Computed values

clean (0001) surface of ruthenium, reaction CoCp2 → C10H9Co* + H* (by C-H scission; CoCp2 = bis(cyclopentadienyl)cobalt) at a full inhibitor layer of bis(dimethylamino)dimethylsilane (bound by SiMe2(NMe2)2 → SiC6H17N2* + ½ H2; 1.9 per nm²), simulation cell cross-section 1.57 nm²
functional: rev-vdW-DF2//r²SCAN+rVV10
remark: not checked against measurements; the inhibitors move aside, over an unknown barrier
transition-state energy (relative to the separated reactants): 0.52 eV
activation barrier (from the adsorbed state): 1.16 eV
shift of the transition-state energy by the inhibitor (inhibited less uninhibited surface, each at its best site): 1.96 eV
reaction energy (from the separated reactants to the adsorbed products): -0.40 eV

clean TiN(100), reaction Ru(tmm)(CO)3 → Ru(tmm)(CO)2* + CO* (Ru(tmm)(CO)3 = tricarbonyl(trimethylenemethane)ruthenium) at a full inhibitor layer of butylsilane (bound by SiH3(nBu) → SiC4H11* + ½ H2; 5.6 per nm²), simulation cell cross-section 1.78 nm²
functional: optB88-vdW//r²SCAN+rVV10
remark: not checked against measurements; from a constrained structure, not a true saddle; its electronic state is in doubt
activation barrier (from the adsorbed state): 5.88 eV

clean (111) surface of copper, tetrakis(dimethylamido)hafnium adsorbed on a full inhibitor layer of 1,3-diisopropylimidazol-2-ylidene (bound by IiPr → IiPr*; 1.3 per nm²), less one molecule per cell,, in-plane cell area 1.48 nm², pressure of the gas 10 Pa
functional: transition-state theory on rev-vdW-DF2//r²SCAN+rVV10
remark: not checked against measurements; with estimated vibrations
log10 of the equilibrium fractional coverage by the intact molecule, ignoring reactions (250 °C): -9.3

Mo native oxide, modeled as a-MoO3 with 4.1 OH/nm², reaction C6H6N* + H2 → aniline + H* at a full inhibitor layer of aniline (bound by aniline + OH* → C6H6N* + H2O; 2.7 per nm²), simulation cell cross-section 1.46 nm²
functional: optB88-vdW//r²SCAN+rVV10
remark: r2SCAN+rVV10 missed its lab check on layers' densities and losses; a lower path may exist; a structure isn't fully relaxed; one patch of a glass that a learned potential made
activation barrier (from the adsorbed state): 1.89 eV
transition-state energy (relative to the separated reactants): 1.80 eV

amorphous SiO2 with 4.1×10¹⁴ OH/cm², reaction O-H* + Ru(EtCp)2 → O-Ru(EtCp)* + EtCpH (Ru(EtCp)2 = bis(ethylcyclopentadienyl)ruthenium) at a full inhibitor layer of butyl(dimethylamino)dimethylsilane (bound by SiMe2(nBu)(NMe2) + H* → SiC6H15* + C2H7N; 2.1 per nm²), in-plane cell area 1.45 nm², pressure of the gas 10 Pa
functional: transition-state theory on optB88-vdW//r²SCAN+rVV10
remark: not checked against measurements; an unconfirmed saddle; one patch of a glass that a learned potential made; the separated products may be too high; the slab has a lower form; with estimated vibrations
log10 of the net rate per site in s⁻¹, ignoring competing reactions (150 °C): -22.0

bare WC(0001), ending in W, reaction Hf(NEtMe)4 → C12H31HfN4* + H* (by C-H scission; Hf(NEtMe)4 = tetrakis(ethylmethylamido)hafnium), 0.88 nm² cell, gas at 10 Pa
functional: transition-state theory on rev-vdW-DF2//r²SCAN+rVV10
remark: this method missed its lab check on sticking probabilities; a lower, reacted state exists; crowded by its periodic images
log10 of the net rate per site in s⁻¹, ignoring competing reactions (150 °C): 4.1
log10 of the net rate per site in s⁻¹, ignoring competing reactions (250 °C): 4.1
log10 of the net rate per site in s⁻¹, ignoring competing reactions (350 °C): 4.0
log10 of the net rate per site in s⁻¹, ignoring competing reactions (450 °C): 4.0

aminated monoclinic HfO2(001), with 3.8 bridging NH2 and 3.8 bridging OH per nm², MoCl5 adsorbed, 1.06 nm² cell, gas at 10 Pa
functional: transition-state theory on rev-vdW-DF2//r²SCAN+rVV10
remark: not checked against measurements; the adsorbed molecule has a nearly broken bond; the slab has a lower form
log10 of the equilibrium fractional coverage by the intact molecule, ignoring reactions (250 °C): -0.8

clean (110) surface of tungsten, reaction [C5H7O2]* + Ru(tmm)(CO)3 → [C5H7O2]Ru(tmm)(CO)2* + CO (Ru(tmm)(CO)3 = tricarbonyl(trimethylenemethane)ruthenium) at a full inhibitor layer of acetylacetone (enol) (bound by Hacac → C5H7O2* + ½ H2; 2.7 per nm²), in-plane cell area 1.48 nm², pressure of the gas 10 Pa
functional: transition-state theory on rev-vdW-DF2//r²SCAN+rVV10
remark: not checked against measurements; a higher saddle may lie on the way; from a constrained structure, not a true saddle; the top may be a constrained point on the way into the layer; with estimated vibrations
log10 of the rate constant of the reaction from the adsorbed state in s⁻¹ (250 °C): -14.0

amorphous Al2O3 with 7.2×10¹⁴ OH/cm², reaction Ru(dmpd)2 → Ru(dmpd)* + dmpd* (Ru(dmpd)2 = bis(2,4-dimethylpentadienyl)ruthenium), in-plane cell area 2.22 nm², pressure of the gas 10 Pa
functional: transition-state theory on HSE06-D3(BJ)//r²SCAN+rVV10
remark: r2SCAN+rVV10 missed its lab check on sticking probabilities; a higher saddle may lie on the way; an approximate top, which may be no true saddle; one patch of a glass that a learned potential made; other bonds change too; the product can fall back, so it assumes a further step that takes 1 s; the slab has a lower form; with estimated vibrations
log10 of the net rate per site in s⁻¹, ignoring competing reactions (150 °C): -27.5
log10 of the net rate per site in s⁻¹, ignoring competing reactions (250 °C): -24.8
log10 of the net rate per site in s⁻¹, ignoring competing reactions (350 °C): -23.2
log10 of the net rate per site in s⁻¹, ignoring competing reactions (450 °C): -22.1

chlorine-passivated Si0.5Ge0.5(100)-(2×1) surface with a single Cl on every dimer atom, SiCl4 adsorbed, in-plane cell area 1.22 nm², pressure of the gas 10 Pa
functional: transition-state theory on rev-vdW-DF2//r²SCAN+rVV10
remark: not checked against measurements; one random arrangement of the alloy
log10 of the equilibrium fractional coverage by the intact molecule, ignoring reactions (250 °C): -10.0

Si(100)-(2×1), with one H on each dimer atom, carrying the product of Mo(C6H6)2 → Mo(C6H6)* + C6H6, H2 adsorbed, simulation cell cross-section 1.18 nm²
functional: transition-state theory on optB88-vdW//r²SCAN+rVV10
remark: not checked against measurements; a bond of the adsorbed molecule is much longer than in the gas; the precursor's own reaction is doubtful
Arrhenius activation energy of molecular desorption (250 °C): 0.57 eV
log10 of the rate constant of molecular desorption in s⁻¹ (150 °C): 8.7
log10 of the rate constant of molecular desorption in s⁻¹ (250 °C): 10.0
log10 of the rate constant of molecular desorption in s⁻¹ (350 °C): 10.9
log10 of the rate constant of molecular desorption in s⁻¹ (450 °C): 11.6

bare Co(0001), reaction C2H3O2* + H2O → AcOH + OH* at a full inhibitor layer of acetic acid (bound by AcOH → C2H3O2* + ½ H2; 6.8 per nm²), 1.47 nm² cell
functional: rev-vdW-DF2//r²SCAN+rVV10
remark: r2SCAN+rVV10 missed its lab check on layers' densities and losses; other bonds change too
reaction energy (from the separated reactants to the separated products): 0.03 eV

Ge(100)-(2×1):H with one H per dimer atom, reaction Ge-H* + MoOCl4 → Ge-Cl* + MoHOCl3, in-plane cell area 1.28 nm², pressure of the gas 10 Pa
functional: transition-state theory on HSE06-D3(BJ)//r²SCAN+rVV10
remark: r2SCAN+rVV10 missed its lab check on sticking probabilities
log10 of the reverse rate constant in s⁻¹ (250 °C): 7.2
log10 of the reaction probability per collision (250 °C): -2.4

H-terminated 4H-SiC(0001) (one H per surface Si atom), (1-ethyl-1,4-cyclohexadiene)(ethylbenzene)ruthenium adsorbed, simulation cell cross-section 0.98 nm²
functional: HSE06-D3(BJ)//r²SCAN+rVV10
remark: not checked against measurements; crowded by its periodic images; on the hexagonally stacked one of this polytype's two terraces
molecular adsorption energy (negative if bound): -0.93 eV

bare cubic TaN(100), distorted, reaction MoO2Br2 → MoO2Br* + Br*, 1.54 nm² cell
functional: RPBE//r²SCAN+rVV10
remark: r2SCAN+rVV10 missed its lab check on barriers; a structure isn't fully relaxed; its electronic state is in doubt; other bonds change too; the ideal slab's distortion is peculiar to this cell
activation barrier (from the adsorbed state): 0.35 eV
transition-state energy (relative to the separated reactants): -3.63 eV

bare Cu(111) versus dried amorphous SiO2, with strained, exposed Si and 1.4 free OH per nm², initial uptake of HfCl4 with no inhibitor, precursor at 10 Pa
functional: transition-state theory on optB88-vdW//r²SCAN+rVV10 (no better than guessing on published processes)
remark: r2SCAN+rVV10 missed its lab check on sticking probabilities; first steps on ideal surfaces, not a film's selectivity; one patch of a glass that a learned potential made; the limits are for a further step that takes 1 s or no time; the slab has a lower form; this approach missed its lab check on selectivity; uptake on dried SiO2 may be too high
lower limit of log10 of the uptake rate on Cu(111) over that on dried SiO2 (150 °C): -8.1
lower limit of log10 of the uptake rate on Cu(111) over that on dried SiO2 (250 °C): -9.6
lower limit of log10 of the uptake rate on Cu(111) over that on dried SiO2 (350 °C): -10.6
upper limit of log10 of the uptake rate on Cu(111) over that on dried SiO2 (150 °C): 0.0
upper limit of log10 of the uptake rate on Cu(111) over that on dried SiO2 (250 °C): 0.0
upper limit of log10 of the uptake rate on Cu(111) over that on dried SiO2 (350 °C): 0.0

Mo(110)-(2×1)-O (0.5 ML, threefold hollow sites), reaction MoO2Cl2 → MoOCl2* + O* at a full inhibitor layer of aniline (bound by aniline → C6H6N* + ½ H2; 3.9 per nm²), in-plane cell area 1.82 nm², pressure of the gas 10 Pa
functional: transition-state theory on rev-vdW-DF2//r²SCAN+rVV10
remark: not checked against measurements; from a constrained structure, not a true saddle; the top may be a constrained point on the way into the layer; with estimated vibrations
Arrhenius activation energy of the reaction from the adsorbed state (400 °C): 1.16 eV
log10 of the rate constant of the reaction from the adsorbed state in s⁻¹ (400 °C): 2.3
log10 of the reverse rate constant in s⁻¹ (400 °C): 7.2
log10 of the forward rate per site in s⁻¹, ignoring the reverse reaction (400 °C): -7.7

clean NiSi(010) (Pnma setting, b the shortest axis), reaction [C4H9S]* + Hf(NMe2)4 → NMe2* + [C4H9S]Hf(NMe2)3 (Hf(NMe2)4 = tetrakis(dimethylamido)hafnium) at a full inhibitor layer of butanethiol (bound by BuSH → C4H9S* + H*; 4.4 per nm²), less one molecule per cell,, in-plane cell area 1.13 nm², pressure of the gas 10 Pa
functional: transition-state theory on optB88-vdW//r²SCAN+rVV10
remark: not checked against measurements; from a constrained structure, not a true saddle; the reference layer relaxed to a lower form; the slab has a lower form; with estimated vibrations
log10 of the reaction probability per collision (250 °C): -25.0

β-Si3N4(0001) with 6.0 Cl and 6.0 NH per nm², reaction Ru(tmm)(CO)3 → Ru(tmm)(CO)2* + CO (Ru(tmm)(CO)3 = tricarbonyl(trimethylenemethane)ruthenium), 1.50 nm² cell
functional: ωB97M-V//r²SCAN+rVV10
remark: not checked against measurements
reaction energy (from the separated reactants to the adsorbed products): 0.90 eV
reaction energy (from the separated reactants to the separated products): 1.02 eV
desorption energy of the gaseous product: 0.11 eV

clean (111) surface of platinum, reaction MoCl5 → MoCl4* + Cl* at a full inhibitor layer of pyridine (bound by pyridine → C5H4N* + ½ H2; 4.2 per nm²), simulation cell cross-section 1.67 nm²
functional: optB88-vdW//r²SCAN+rVV10
remark: not checked against measurements; a product has no bond to the surface, and might desorb
reaction energy (from the separated reactants to the adsorbed products): -1.24 eV

clean Ru(0001) surface versus an a-Al2O3 surface with 7.2 OH groups per nm², initial uptake of (benzene)(1,3-cyclohexadiene)ruthenium with no inhibitor, precursor pressure of 10 Pa
functional: transition-state theory on r²SCAN+rVV10 (no better than guessing on published processes)
remark: this method missed its lab check on sticking probabilities; first steps on ideal surfaces, not a film's selectivity; one patch of a glass that a learned potential made; the limits are for a further step that takes 1 s or no time; the slab has a lower form; this approach missed its lab check on selectivity; uptake on Al2O3 may be too low; uptake on Ru(0001) may be too high
upper limit of log10 of the uptake rate on Ru(0001) over that on Al2O3 (150 °C): 7.3
upper limit of log10 of the uptake rate on Ru(0001) over that on Al2O3 (250 °C): 9.6
upper limit of log10 of the uptake rate on Ru(0001) over that on Al2O3 (350 °C): 11.2

bare Rh(111), reaction [C4H9S]* + MoO2Cl2 → Cl* + [C4H9S]MoO2Cl at a full inhibitor layer of butanethiol (bound by BuSH → C4H9S* + ½ H2; 7.0 per nm²), less one molecule per cell,, 0.99 nm² cell, gas at 10 Pa
functional: transition-state theory on rev-vdW-DF2//r²SCAN+rVV10
remark: not checked against measurements; from a constrained structure, not a true saddle; its electronic state is in doubt; r2SCAN+rVV10's magnetism here may be an artefact; the reference layer relaxed to a lower form; the separated products may be too high; the top may be a constrained point on the way into the layer; with estimated vibrations
log10 of the net rate per site in s⁻¹, ignoring competing reactions (250 °C): -13.4
log10 of the net rate per site in s⁻¹, ignoring competing reactions (400 °C): -10.4
log10 of the net rate per site in s⁻¹, ignoring competing reactions (550 °C): -8.5

amorphous TiO2 with 4.1 OH per nm², reaction [C5H7O2]* + TiCl4 → Cl* + [C5H7O2]TiCl3* at a full inhibitor layer of acetylacetone (enol) (bound by Hacac + OH* → C5H7O2* + H2O; 2.0 per nm²), less one molecule per cell,, 1.46 nm² cell, gas at 10 Pa
functional: transition-state theory on r²SCAN+rVV10
remark: not checked against measurements; from a constrained structure, not a true saddle; one patch of a glass that a learned potential made; the product can fall back, so it assumes a further step that takes 1 s; with estimated vibrations
log10 of the net rate per site in s⁻¹, ignoring competing reactions (150 °C): -8.5
log10 of the net rate per site in s⁻¹, ignoring competing reactions (250 °C): -9.4
log10 of the net rate per site in s⁻¹, ignoring competing reactions (350 °C): -10.0